Calculated properties

Within r²SCAN+U+rVV10, trigonal V2O2H2BrCl (#156) is found to have an electron occupation of the 4p subshell per bromine atom of 5.5, a centre of gravity of the occupied Br 4p states with respect to the top of the valence band of -3.92 eV, an electron occupation of the 3p subshell per chlorine atom of 5.5 and a centre of gravity of the occupied Cl 3p states with respect to the top of the valence band of -4.67 eV.
monoclinic RbMnC3N3 (#14) was studied in r2SCAN, where its bulk modulus equals 27 GPa.
tetragonal Al2IrRh (#123) was studied in r2SCAN, where its Vzz(Rh) equals -1.67 ×10²¹ V/m², its electric field gradient asymmetry η at the rhodium nucleus equals 0.00, its Vzz(Al) equals 0.38 ×10²¹ V/m², its electric field gradient asymmetry η at the aluminum nucleus equals 0.87, its magnitude of the Al quadrupole coupling constant equals 1.36 MHz and its highest Al NQR frequency equals 0.367 MHz.
Fe2Ge3O8 (C2/m) was studied in HSE06, where its calculated minimum direct energy gap equals 2.49 eV.
hexagonal LaCl3 (P63/m) was studied in r²SCAN+rVV10, where its band-gap shift per unit pressure equals 83.5 meV/GPa, its calculated band gap volume deformation potential equals -3.06 eV, its calculated direct-gap volume deformation potential aV equals -1.57 eV and its B equals 36.6 GPa. As measured, it has a bulk modulus of 30.1 GPa.
Within r2SCAN, tetragonal Rh14MnMo (#123) is found to have a volume of 13.8 Å³ per atom.
Within r2SCAN, Sr2AgF6 (Cmce) is found to have a C44 of 31.4 GPa, a C55 of 29.3 GPa and a C66 of 29.2 GPa.
orthorhombic BaNa4Br6 (#63) was studied in r²SCAN+rVV10, where its formation enthalpy equals -1.99 eV per atom.